Calculated properties

H2NiO2 (space group P-3m1), sheet, 3 layers by rev-vdW-DF2 -> electron affinity (EA) 1.74 eV
Mg6S3Te2Se(10-10) slab (space group P31m), 19.2 Å thick by SCAN -> electron affinity (EA) 3.28 eV
aluminum monoxycarbide(11-20) slab (space group P-6m2), 8.6 Å thick by DFT (LDA) -> electron affinity (EA) 3.03 eV
Sn2Ge2SeTe3 (space group Pm), 2D form, thickness of 2 layers by HSE06@PBE (remark: doubtful: the step to a band edge, which was taken from another method's bands, may not hold here) -> electron affinity (EA) 3.48 eV
SnSiGe(010) slab (space group Cm), hydrogen-terminated film, 6.3 Å thick by DFT (PBE) -> electron affinity (EA) 3.40 eV
WSSe (space group P-3m1), 2D form, thickness of 4 layers by PBE+D3(BJ) -> electron affinity (EA) 3.59 eV
antimony trisulfide (space group C2/m), 2D form, 1 monolayer by DFT (LDA) -> electron affinity (EA) 4.96 eV
KO3Br(11-20) slab (space group R3m), 17.8 Å thick by PBEsol+D3 -> electron affinity (EA) 2.50 eV
Ga2SeS, sheet by rev-vdW-DF2 (remark: doubtful) -> electron affinity (EA) 4.42 eV
YSc2N3(001) slab (space group Cmcm), 11.7 Å thick by DFT (PBE) -> electron affinity (EA) 3.11 eV
GaAlP2(100) slab (space group P-4m2), 13.6 Å thick by DFT (PBE) -> electron affinity (EA) 4.45 eV
TaNbO5(010) slab (space group P21/m), 7.7 Å thick by DFT (PBE) -> electron affinity (EA) 4.13 eV
gallium antimonide, (110) surface slab, roughly 9 angstroms thick by HSE06@PBE -> electron affinity (EA) 3.71 eV
InGa3P2As2(010) slab (space group Cm), 6.0 Å thick by revPBE+D3(BJ) -> electron affinity (EA) 4.57 eV
GeAsSe (space group Pnna), 2D form, 1 monolayer by revPBE+D3(BJ) -> electron affinity (EA) 3.57 eV
In5P4As (space group R3m), (11-20) surface, 4.2 Å film by DFT (LDA) -> electron affinity (EA) 3.71 eV
Al2O3 (space group Pbcn), (010) surface, 9.6 Å film by hybrid DFT (HSE06) -> electron affinity (EA) 3.39 eV; vs observed: Al2O3 (amorphous): electron affinity = 3 eV
CsRbAu2Se2, (010) surface slab, ~11 Å thick, indexed on the ordered crystal's axes by DFT (PBEsol) -> electron affinity (EA) 2.61 eV
Ga2TeSe (space group P-3m1), 2D form, 1 monolayer by HSE06@PBE (remark: doubtful) -> electron affinity (EA) 3.88 eV
InAlPSb(11-20) slab (space group R3m), 4.3 Å thick by HSE06@PBE -> electron affinity (EA) 3.39 eV
SrMgSeTe(11-20) slab (space group R3m), 6.5 Å thick by hybrid DFT (HSE06) -> electron affinity (EA) 2.27 eV
GaBP2(11-20) slab (space group P3m1), 3.5 Å thick by HSE06@PBE -> electron affinity (EA) 4.05 eV
LaLuCO (space group R3m), (11-20) surface, 3.6 Å film by DFT (PBEsol) -> electron affinity (EA) 2.09 eV
rutile manganese(II) fluoride(001) slab, 6.6 Å thick by WC (remark: not the ground state) -> electron affinity (EA) 3.03 eV